{"compound": "Fe2RhPd", "space_group": "P4/mmm", "system": "In substituting for Pd, 1 in 8", "method": "r²SCAN", "remark": "doubtful: it includes the strain energy of another functional's geometry", "substitution energy [eV]": 0.75}
{"compound": "tetragonal Pt2Rh", "space_group": "I4/mmm", "system": "neutral H in an interstitial position, 27-atom supercell", "method": "TM", "density of states within about 0.4 eV of the Fermi level [states/eV per atom]": 1.538}
{"compound": "tetragonal AlCu6Ni", "space_group": "P4/mmm", "system": "substitutional Pt on the Cu site (next to 2 Al, 8 Cu and 2 Ni), 1 of 24 replaced", "method": "HSE", "remark": "doubtful: it includes the strain energy of another functional's geometry", "substitution energy [eV]": -1.19}
{"compound": "Ag3Al", "space_group": "C2/c", "method": "GGA-PBEsol", "density of states within about 0.4 eV of the Fermi level [states/eV per atom]": 0.284}
{"compound": "skutterudite Ge12LaPt4", "system": "neutral H in an interstitial position, 34-atom supercell, referenced to the pure elements", "method": "MACE-MPA-0 (machine-learned potential)", "defect formation energy [eV]": 0.32}
{"compound": "orthorhombic Al2GeSe", "space_group": "Pmmm", "method": "r²SCAN", "density [g/cm³]": 4.514, "mean distance to the nearest neighbour [Å]": 2.641, "mean distance from Al to its 6 nearest neighbours [Å]": 2.668}
{"compound": "K2HOBr", "space_group": "P21/m", "system": "(100) surface, 12.6 Å film", "method": "GGA-PBEsol", "ionization energy [eV]": 4.49}
{"compound": "monoclinic Ca6FO5(010) surface", "space_group": "C2/m", "system": "film thickness 15.2 Å", "method": "GGA-PBEsol", "density of states within about 0.2 eV of the Fermi level [states/eV per atom]": 0.154}
{"compound": "monoclinic Al2S2Se", "space_group": "C2/m", "system": "2D form, 4L", "method": "r2SCAN+D4", "ionization energy [eV]": 6.17}
{"compound": "rhombohedral Co2Ga4IrNi(11-20) surface", "space_group": "R-3m", "system": "film thickness 6.2 Å", "method": "HISS", "density of states within about 0.2 eV of the Fermi level [states/eV per atom]": 0.249, "spin polarisation near the Fermi level [%]": 9.70, "largest spin moment on one atom [μB]": 1.874}
{"compound": "orthorhombic Ag2BiInS4", "space_group": "Pmn21", "system": "substitutional Sn on the In site, 1 of 4 replaced", "method": "AM05", "remark": "doubtful: the moment doesn't fit the electron count, so bands are partly filled on this k-mesh", "net spin moment of the cell [μB]": 0.561, "largest spin moment on one atom [μB]": 0.096}
{"compound": "InNTi2", "system": "(11-20)-oriented slab, ~9 Å thick, indexed on the ordered crystal's axes", "method": "HSE", "calculated band gap [eV]": 0.00}